According to PBE0, titanium incorporated on the magnesium sublattice next to lithium incorporated on the magnesium sublattice in B1 MgO has a pairing energy (energy cost of separating the pair) for Li_Mg^{-} + Ti_Mg^{2+} -> (Li_Mg–Ti_Mg)^{+} of 1.00 eV, a pairing energy (energy cost of separating the pair) for Li_Mg^{-} + Ti_Mg^{+} -> (Li_Mg–Ti_Mg)^{0} of 0.54 eV and a pairing energy (energy cost of separating the pair) for Li_Mg^{-} + Ti_Mg^{0} -> (Li_Mg–Ti_Mg)^{-} of 0.08 eV.